First-principles data

Q: What does r²SCANh give for ZrMo2O8 in Pmn21?
A: The static dielectric constant κ is 12.

Task: estimate the r²SCAN result for orthorhombic Dy2Ru3Ga9 in Cmcm, no. 63.
Answer: ratio of the second-largest to the largest principal plasma energy 0.96, solar absorptance of a flat surface 48 %, luminous transmittance in daylight (10 nm film) 29 %, LSPR quality factor −ε′/ε″ (λ = 633 nm) 0.00, reflectance (633 nm) 42 % and reflectance difference between polarizations at 633 nm 6 points